First-principles data

With optB88-vdW//rev-vdW-DF2, we obtain for the dissociation of Al(Me-amd)(CH3)* into Al(Me-amd)* and CH3* on Al/Sc-terminated Al3Sc(111) (Me-amd: N,N'-dimethylacetamidinate) (remark: this method puts whole depositions too far uphill) a reaction energy with each species adsorbed separately of 0.41 eV.
Calculations on Cl on O's site in amorphous In-Zn oxide (In:Zn = 1:3) (charge +1, as a chloride ion, with Cl bonded to In at 2.42 Å, Zn at 2.54 Å, In at 2.57 Å, In at 3.00 Å) with DFT (r2SCAN) (remark: a learned potential made the glass) yield a largest harmonic vibrational wavenumber with only the defect atoms free to move of 331 cm⁻¹ and a Bader charge of that Cl of -0.62 e.
With r2SCAN+rVV10, we obtain for the etch step (*Ge)3GeH + HBr(g) → (*Ge)3GeBr + H2(g) (HBr replacing H) on Ge(111), with one H on each top Ge atom (1.25 nm² cell) a μ⊥(TS) − μ⊥(initial surface) per cell, positive toward the vacuum of -0.48 e Å, a Hirshfeld atomic charge q(Ge) of the reacting atom at the TS of 0.16 e, a Hirshfeld atomic charge q(Br) of the reacting atom at the TS of -0.26 e and a Δμ⊥ per cell (outward positive, post-step minus pre-step surface, any gas product gone) of -0.21 e Å.
Calculations on an O₂Ge≡Ge• centre near the GeO2/Ge(001) interface, model 2 (1.1 Å into the amorphous GeO2 from interface 1, total charge +1, reaction: Ge-H + H on an anion → bare Ge + H2) with DFT (r2SCAN) (remark: one path at one site in one model; the bonds that change differ from those named; not checked against measurements) yield a forward reaction barrier of 1.42 eV, an energy of the transition state relative to the final state of 0.50 eV and a reaction energy of 0.92 eV.
With DFT (r2SCAN), we obtain for the Σ43 (335)[1-10] symmetric tilt grain boundary in rock-salt MgO a r_void,max (void center to nearest nucleus) of 2.07 Å.
With r2SCAN+rVV10, we obtain for the reaction MoO2(acac)2 → C10H13MoO6* + H* (by C-H scission; MoO2(acac)2 = bis(acetylacetonato)dioxomolybdenum) on pristine W(110) (1.48 nm² supercell) (remark: this method missed its lab check on barriers; other bonds change too) a ΔE‡ relative to the separated reactants of -6.31 eV and a highest energy barrier from a minimum lying on the path itself of 0.27 eV.
Calculations on the reaction Ir(Cp)* + O* → Ir(cyclo[CCHCHCHCH])* + OH* on Ir(111) with harmonic transition-state theory on r2SCAN+rVV10//rev-vdW-DF2 (remark: the same calculation in rev-vdW-DF2 missed its lab check on barriers) yield a 200 °C forward rate constant per site at unit coverages, log10(k/s⁻¹) of -6.8, a 300 °C forward rate constant per site at unit coverages, log10(k/s⁻¹) of -3.4, a 400 °C forward rate constant per site at unit coverages, log10(k/s⁻¹) of -1.1 and a lg(k_rev/s⁻¹) at 300 °C, site-normalised, unit coverages of 5.0.
Calculations on the H⁻ + AlH(NH2)⁺ ion-pair channel of gas-phase AlH2(NH2) under electron impact with B2GP-PLYP-D3(BJ)//ωB97X-D3(BJ) (remark: not checked against measurements) yield a thermochemical threshold Eth(0 K) of 9.88 eV.